Relaxed structures from a DFT study of S on C's site at the 90° Shockley partial in C (Fd-3m)

They can include metastable forms and reference structures, such as a clean host or a free molecule. Learned potentials proposed many of the starting structures, and made any amorphous part.

The defect in the dipole's cell (C575S, charge -1, net moment 1 μB), relaxed in r2SCAN:
576
Lattice="12.3639 -12.4029 0.0097 13.8274 12.4029 -0.0127 0 0 10.0687" pbc="T T T"
C 12.929 -10.569 0.019
C 14.339 -10.037 0.02
C 9.913 -8.528 0.015
C 14.278 -8.494 0.015
C 11.363 -7.994 0.014
C 15.7 -7.963 0.011
C 6.919 -6.472 0.012
C 11.339 -6.442 0.012
C 15.685 -6.44 0.01
C 8.394 -5.933 0.005
C 12.797 -5.926 0.012
C 17.122 -5.937 0.003
C 12.816 -4.381 0.012
C 17.135 -4.427 0.01
C 18.579 -3.964 0.025
C 5.403 -3.852 0.005
C 14.28 -3.874 0.011
C 9.895 -3.845 0.008
C 18.608 -2.475 0.033
C 22.823 -2.401 0.01
C 9.957 -2.29 0.011
C 14.345 -2.332 0.011
C 20.019 -1.963 0.046
C 2.364 -1.815 0.018
C 11.473 -1.79 0.011
C 15.808 -1.832 0.012
C 19.904 -0.487 0.03
C 15.91 -0.281 0.016
C 2.202 -0.246 0.035
C 11.621 -0.244 0.021
C 22.631 0.19 0.012
C 0.717 0.265 0.02
C 4.983 0.316 0.049
C 13.102 0.261 0.011
C 13.245 1.808 0.01
C 17.628 1.758 0.016
C 22.374 1.753 0.015
C 4.836 1.893 0.009
C 8.996 1.93 0.02
C 19.251 2.21 0.02
C 14.732 2.317 0.009
C 23.811 2.326 0.008
C 10.428 2.379 0.009
C 19.263 3.801 0.008
C 10.485 3.904 0.005
C 14.811 3.862 0.006
C 20.757 4.338 0.005
C 11.931 4.399 0.004
C 16.298 4.368 0.007
C 7.639 5.948 -0.004
C 11.954 5.931 0.003
C 16.317 5.922 0.003
C 9.08 6.443 0.007
C 13.4 6.444 0.002
C 17.79 6.439 0.003
C 9.075 7.955 0.015
C 13.384 7.986 0
C 17.77 8.006 -0.001
C 10.5 8.477 0
C 14.823 8.507 0
C 14.76 10.054 0.001
C 11.857 10.553 -0.005
C 17.336 0.233 0.085
C 8.773 0.447 0.176
C 7.273 0.458 0.845
C 6.946 1.945 1.141
C 7.662 -3.818 1.236
C 7.674 -2.235 1.206
C 22.021 -0.396 1.239
C 8.326 2.476 1.25
C 5.482 4.458 1.232
C 10.761 -10.587 1.274
C 12.181 -10.05 1.276
C 12.111 -8.505 1.273
C 16.426 -8.47 1.263
C 9.15 -8.032 1.272
C 13.546 -7.982 1.272
C 9.129 -6.456 1.267
C 13.524 -6.441 1.27
C 17.841 -6.441 1.256
C 19.287 -5.959 1.267
C 6.18 -5.945 1.27
C 10.602 -5.929 1.271
C 14.968 -5.927 1.269
C 19.291 -4.463 1.276
C 6.171 -4.352 1.26
C 10.616 -4.368 1.27
C 14.986 -4.394 1.269
C 12.099 -3.862 1.271
C 16.434 -3.899 1.268
C 20.717 -3.944 1.293
C 16.488 -2.363 1.269
C 20.71 -2.425 1.31
C 3.134 -2.322 1.277
C 12.165 -2.315 1.274
C 17.929 -1.891 1.273
C 22.113 -1.887 1.27
C 4.593 -1.763 1.285
C 13.65 -1.809 1.272
C 9.261 -1.742 1.252
C 13.767 -0.26 1.277
C 18.01 -0.311 1.284
C 4.441 -0.199 1.346
C 9.513 -0.19 1.315
C 15.236 0.243 1.274
C 24.763 0.248 1.26
C 2.898 0.292 1.307
C 10.967 0.283 1.288
C 19.905 1.669 1.3
C 11.097 1.833 1.272
C 15.421 1.792 1.272
C 2.717 1.855 1.272
C 21.543 2.197 1.268
C 12.559 2.332 1.27
C 16.952 2.301 1.279
C 4.103 2.403 1.262
C 17.021 3.846 1.271
C 21.496 3.804 1.262
C 12.633 3.875 1.265
C 8.347 3.962 1.258
C 18.527 4.331 1.271
C 9.784 4.429 1.262
C 14.099 4.383 1.264
C 9.8 5.941 1.264
C 14.124 5.928 1.261
C 18.534 5.918 1.263
C 11.237 6.446 1.261
C 15.586 6.444 1.261
C 11.225 7.973 1.259
C 15.567 7.996 1.259
C 12.65 8.498 1.258
C 17.023 8.526 1.259
C 12.595 10.039 1.255
C 14.008 10.57 1.257
C 13.868 12.141 1.259
C 19.524 0.142 1.361
C 7.37 -0.159 2.319
C 6.207 2.471 2.437
C 12.934 -10.567 2.535
C 14.342 -10.034 2.537
C 9.914 -8.529 2.529
C 14.28 -8.493 2.531
C 11.365 -7.994 2.53
C 15.702 -7.967 2.527
C 6.919 -6.472 2.527
C 11.34 -6.443 2.529
C 15.687 -6.442 2.526
C 8.392 -5.929 2.522
C 12.798 -5.926 2.529
C 17.123 -5.938 2.519
C 12.817 -4.382 2.529
C 17.135 -4.428 2.524
C 8.395 -4.344 2.513
C 18.575 -3.961 2.524
C 14.28 -3.874 2.528
C 5.434 -3.822 2.524
C 9.889 -3.839 2.529
C 18.591 -2.474 2.531
C 22.83 -2.402 2.522
C 9.94 -2.28 2.534
C 14.345 -2.333 2.529
C 5.393 -2.222 2.517
C 2.357 -1.817 2.531
C 11.465 -1.787 2.538
C 15.806 -1.836 2.528
C 7.02 -1.7 2.453
C 15.918 -0.284 2.526
C 24.098 -0.28 2.521
C 2.198 -0.245 2.542
C 17.379 0.186 2.517
C 22.601 0.194 2.473
C 0.725 0.265 2.528
C 13.097 0.262 2.544
C 17.647 1.739 2.544
C 13.244 1.809 2.532
C 22.368 1.754 2.507
C 4.811 1.942 2.528
C 8.964 1.879 2.519
C 14.733 2.318 2.529
C 23.812 2.324 2.514
C 10.413 2.356 2.526
C 19.264 3.8 2.541
C 10.476 3.894 2.521
C 14.812 3.865 2.524
C 6.203 3.967 2.474
C 20.758 4.337 2.522
C 11.928 4.392 2.522
C 16.3 4.373 2.525
C 7.633 4.455 2.509
C 11.952 5.927 2.519
C 16.319 5.929 2.521
C 7.64 5.954 2.518
C 9.082 6.445 2.522
C 13.399 6.442 2.519
C 17.797 6.447 2.519
C 9.078 7.955 2.529
C 13.384 7.983 2.516
C 17.78 8.024 2.516
C 10.503 8.476 2.52
C 14.822 8.506 2.517
C 14.759 10.052 2.515
C 11.861 10.553 2.514
C 19.978 -1.939 2.605
C 11.61 -0.242 2.555
C 8.82 0.317 2.556
C 19.255 2.211 2.561
C 5.033 0.445 2.7
C 19.686 -0.468 2.86
C 6.522 0.453 3.378
C 18.14 -0.445 3.625
C 21.992 -0.316 3.732
C 6.85 1.933 3.672
C 10.758 -10.589 3.79
C 12.181 -10.051 3.793
C 12.111 -8.505 3.79
C 16.425 -8.463 3.79
C 9.162 -8.013 3.787
C 13.546 -7.982 3.79
C 9.137 -6.447 3.783
C 13.525 -6.441 3.788
C 17.845 -6.437 3.775
C 6.18 -5.945 3.785
C 10.606 -5.924 3.786
C 14.969 -5.927 3.786
C 19.287 -5.947 3.785
C 6.171 -4.355 3.78
C 10.62 -4.367 3.786
C 14.988 -4.396 3.786
C 19.293 -4.443 3.79
C 20.729 -3.954 3.801
C 12.102 -3.861 3.787
C 16.435 -3.902 3.783
C 7.658 -3.819 3.771
C 16.489 -2.377 3.784
C 20.723 -2.449 3.82
C 3.124 -2.331 3.783
C 12.171 -2.316 3.79
C 7.666 -2.232 3.754
C 17.927 -1.927 3.768
C 22.105 -1.893 3.769
C 4.561 -1.764 3.781
C 13.658 -1.808 3.788
C 9.222 -1.742 3.813
C 13.788 -0.261 3.794
C 4.292 -0.192 3.843
C 15.271 0.243 3.784
C 24.779 0.246 3.773
C 2.849 0.286 3.811
C 10.915 0.289 3.824
C 20.139 1.712 3.827
C 11.087 1.834 3.792
C 15.432 1.791 3.786
C 2.713 1.859 3.79
C 12.556 2.331 3.787
C 16.957 2.291 3.781
C 21.598 2.284 3.784
C 4.103 2.42 3.789
C 8.291 2.395 3.76
C 17.023 3.845 3.781
C 21.53 3.841 3.779
C 8.33 3.924 3.767
C 12.632 3.875 3.782
C 18.526 4.342 3.785
C 9.775 4.41 3.776
C 14.099 4.383 3.781
C 5.486 4.456 3.753
C 9.795 5.93 3.777
C 14.124 5.928 3.778
C 18.532 5.922 3.779
C 11.237 6.436 3.776
C 15.585 6.444 3.778
C 11.227 7.961 3.773
C 15.566 7.994 3.775
C 12.653 8.493 3.774
C 17.019 8.522 3.774
C 12.601 10.035 3.77
C 14.015 10.568 3.775
C 13.884 12.141 3.776
C 9.365 -0.194 3.862
C 20.528 0.168 3.918
C 6.43 -0.178 4.832
C 9.915 -8.526 5.048
C 14.281 -8.491 5.05
C 11.365 -7.993 5.049
C 15.703 -7.959 5.046
C 6.921 -6.468 5.045
C 11.34 -6.441 5.047
C 15.69 -6.433 5.044
C 8.395 -5.931 5.039
C 12.799 -5.925 5.047
C 17.131 -5.927 5.037
C 8.4 -4.352 5.03
C 12.818 -4.379 5.046
C 17.148 -4.407 5.042
C 5.403 -3.851 5.039
C 14.285 -3.871 5.045
C 18.595 -3.923 5.048
C 9.896 -3.845 5.043
C 22.836 -2.421 5.026
C 5.345 -2.294 5.03
C 9.957 -2.289 5.046
C 14.353 -2.328 5.045
C 11.474 -1.79 5.046
C 15.826 -1.831 5.038
C 6.798 -1.726 4.965
C 15.986 -0.288 5.011
C 24.107 -0.288 5.02
C 17.544 0.196 4.962
C 22.658 0.186 4.983
C 13.106 0.261 5.046
C 17.693 1.743 5.008
C 13.247 1.808 5.044
C 22.379 1.756 5.039
C 4.836 1.893 5.044
C 19.266 2.225 5.047
C 14.737 2.317 5.04
C 23.817 2.326 5.04
C 10.427 2.379 5.043
C 6.208 2.451 4.969
C 19.27 3.809 5.039
C 10.485 3.904 5.039
C 14.813 3.863 5.039
C 6.199 3.957 5.002
C 20.76 4.345 5.036
C 7.632 4.445 5.022
C 11.931 4.399 5.039
C 16.3 4.371 5.037
C 7.64 5.948 5.028
C 11.955 5.929 5.037
C 16.318 5.925 5.036
C 9.083 6.435 5.036
C 13.401 6.443 5.036
C 17.79 6.441 5.036
C 9.081 7.941 5.042
C 13.385 7.984 5.034
C 17.77 8.007 5.033
C 10.508 8.463 5.026
C 14.824 8.507 5.035
C 14.763 10.052 5.036
C 11.866 10.542 5.024
C 12.933 -10.568 5.055
C 14.342 -10.036 5.055
C 18.636 -2.395 5.054
C 20.084 -1.939 5.111
C 2.366 -1.815 5.054
C 2.207 -0.246 5.074
C 11.622 -0.244 5.057
C 0.726 0.264 5.059
C 4.984 0.316 5.083
C 8.996 1.93 5.054
C 8.773 0.447 5.211
C 20.411 -0.458 5.353
C 7.273 0.458 5.879
C 21.915 -0.451 6.116
C 7.674 -2.235 6.24
C 6.946 1.945 6.175
C 10.757 -10.589 6.307
C 12.181 -10.052 6.311
C 12.111 -8.505 6.307
C 16.427 -8.469 6.298
C 9.151 -8.03 6.305
C 13.546 -7.981 6.307
C 9.13 -6.453 6.301
C 13.526 -6.439 6.305
C 17.843 -6.438 6.289
C 19.286 -5.956 6.296
C 6.181 -5.943 6.304
C 10.603 -5.928 6.305
C 14.972 -5.923 6.303
C 19.295 -4.458 6.302
C 6.171 -4.351 6.295
C 10.617 -4.367 6.304
C 14.993 -4.388 6.302
C 20.732 -3.981 6.322
C 12.102 -3.861 6.305
C 16.446 -3.889 6.3
C 7.662 -3.817 6.27
C 20.738 -2.497 6.341
C 16.509 -2.35 6.299
C 3.134 -2.323 6.312
C 12.169 -2.314 6.307
C 17.96 -1.872 6.302
C 22.128 -1.947 6.281
C 4.593 -1.763 6.32
C 13.66 -1.806 6.303
C 9.261 -1.741 6.287
C 13.791 -0.261 6.297
C 18.106 -0.308 6.256
C 9.513 -0.19 6.349
C 15.288 0.244 6.282
C 24.754 0.243 6.288
C 2.901 0.292 6.343
C 10.968 0.283 6.322
C 19.916 1.695 6.337
C 11.098 1.834 6.306
C 15.44 1.79 6.291
C 2.718 1.856 6.307
C 21.546 2.213 6.299
C 12.561 2.332 6.303
C 16.97 2.295 6.283
C 4.104 2.404 6.297
C 8.326 2.476 6.284
C 17.028 3.844 6.289
C 21.498 3.813 6.294
C 12.634 3.875 6.299
C 8.347 3.961 6.292
C 18.53 4.337 6.301
C 9.785 4.427 6.296
C 14.1 4.383 6.297
C 5.483 4.46 6.266
C 9.801 5.937 6.297
C 14.125 5.927 6.296
C 18.534 5.921 6.296
C 11.238 6.443 6.295
C 15.586 6.443 6.295
C 11.227 7.968 6.293
C 15.567 7.995 6.294
C 12.652 8.494 6.292
C 17.023 8.526 6.294
C 12.596 10.034 6.288
C 14.008 10.567 6.292
C 13.865 12.138 6.294
C 4.442 -0.199 6.381
C 19.589 0.156 6.407
C 7.37 -0.159 7.353
C 8.396 -4.343 7.548
C 7.02 -1.7 7.488
C 15.946 -0.28 7.547
C 24.052 -0.292 7.522
C 17.388 0.236 7.464
C 22.527 0.193 7.495
C 22.351 1.755 7.538
C 23.806 2.318 7.547
C 6.207 2.471 7.471
C 6.203 3.966 7.507
C 7.633 4.455 7.542
C 11.856 10.548 7.544
C 12.931 -10.568 7.57
C 14.341 -10.035 7.572
C 9.909 -8.531 7.563
C 14.279 -8.494 7.565
C 11.362 -7.997 7.564
C 15.702 -7.967 7.561
C 6.92 -6.47 7.561
C 11.339 -6.443 7.563
C 15.688 -6.441 7.56
C 8.392 -5.928 7.556
C 12.799 -5.926 7.563
C 17.125 -5.936 7.553
C 12.819 -4.38 7.562
C 17.139 -4.424 7.557
C 18.582 -3.961 7.555
C 14.285 -3.872 7.561
C 5.434 -3.822 7.559
C 9.89 -3.838 7.563
C 18.616 -2.47 7.559
C 22.829 -2.402 7.56
C 9.941 -2.279 7.568
C 14.354 -2.328 7.561
C 5.393 -2.222 7.552
C 20.03 -1.972 7.603
C 2.356 -1.817 7.566
C 11.468 -1.786 7.57
C 15.824 -1.828 7.557
C 2.196 -0.246 7.576
C 11.616 -0.242 7.584
C 0.72 0.264 7.561
C 8.82 0.317 7.59
C 13.109 0.262 7.569
C 13.25 1.808 7.56
C 17.644 1.762 7.554
C 4.811 1.942 7.563
C 8.965 1.879 7.553
C 19.256 2.231 7.59
C 14.739 2.315 7.555
C 10.413 2.356 7.561
C 19.265 3.81 7.574
C 10.477 3.894 7.556
C 14.815 3.862 7.555
C 20.759 4.342 7.557
C 11.928 4.392 7.557
C 16.302 4.367 7.553
C 11.952 5.927 7.555
C 16.321 5.926 7.553
C 7.64 5.953 7.551
C 9.084 6.436 7.559
C 13.399 6.441 7.554
C 17.797 6.446 7.553
C 9.082 7.938 7.566
C 13.383 7.983 7.552
C 17.78 8.023 7.55
C 10.503 8.471 7.556
C 14.821 8.505 7.552
C 14.757 10.051 7.551
C 19.867 -0.49 7.733
C 5.033 0.445 7.735
C 6.522 0.453 8.413
C 6.851 1.933 8.707
C 10.747 -10.591 8.822
C 12.175 -10.054 8.826
C 12.108 -8.508 8.824
C 16.424 -8.465 8.824
C 9.16 -8.014 8.823
C 13.544 -7.984 8.824
C 9.137 -6.448 8.817
C 13.523 -6.442 8.822
C 17.843 -6.44 8.808
C 19.286 -5.952 8.818
C 6.179 -5.947 8.82
C 10.605 -5.925 8.82
C 14.967 -5.929 8.819
C 19.292 -4.453 8.825
C 6.17 -4.356 8.815
C 10.62 -4.367 8.819
C 14.986 -4.397 8.82
C 20.728 -3.962 8.836
C 12.103 -3.861 8.821
C 16.432 -3.905 8.819
C 7.658 -3.819 8.806
C 16.49 -2.37 8.821
C 3.123 -2.331 8.818
C 12.172 -2.315 8.822
C 7.666 -2.232 8.788
C 17.943 -1.999 8.829
C 22.098 -1.891 8.822
C 4.561 -1.764 8.815
C 13.66 -1.807 8.819
C 9.223 -1.742 8.846
C 13.789 -0.26 8.82
S 18.394 -0.264 8.848
C 21.981 -0.323 8.809
C 15.265 0.246 8.814
C 24.744 0.246 8.798
C 2.847 0.286 8.844
C 20.132 1.709 8.848
C 11.089 1.833 8.825
C 15.426 1.792 8.817
C 2.712 1.859 8.823
C 12.559 2.33 8.818
C 16.941 2.29 8.818
C 21.593 2.285 8.822
C 4.102 2.419 8.823
C 8.291 2.395 8.795
C 17.02 3.842 8.816
C 21.527 3.84 8.814
C 8.33 3.925 8.802
C 12.633 3.874 8.816
C 18.523 4.34 8.821
C 9.775 4.411 8.813
C 14.1 4.381 8.814
C 5.485 4.455 8.787
C 9.794 5.93 8.816
C 14.124 5.926 8.812
C 18.531 5.92 8.814
C 11.235 6.439 8.813
C 15.585 6.441 8.812
C 11.224 7.967 8.813
C 15.565 7.992 8.81
C 12.65 8.496 8.81
C 17.018 8.521 8.809
C 12.594 10.04 8.808
C 14.009 10.569 8.808
C 13.867 12.139 8.8
C 20.72 -2.462 8.85
C 4.291 -0.193 8.877
C 9.367 -0.195 8.895
C 20.566 0.153 8.89
C 10.919 0.289 8.856
C 6.43 -0.178 9.867
C 6.797 -1.726 9.999
C 6.208 2.451 10.003
C 6.199 3.957 10.036
C 8.4 -4.353 10.064
C 5.345 -2.294 10.064
C 24.096 -0.279 10.06
C 7.632 4.446 10.058
